formula & method & Mo–P distance in the transition state, breaking bond [angstrom] & imaginary frequency of the transition state (magnitude, rigid slab) [cm^-1] & net QTAIM charge on the adsorbate in the transition state [e] & zero-point energy correction to the forward activation energy [eV] \\
\hline
splitting of Mo(PF3)6* into Mo(PF3)5* and PF3* on the tetragonal MoSi2(112) surface with silicon as the outermost layer & rev-vdW-DF2 & 3.65 & 37 & -0.31 & -0.05 \\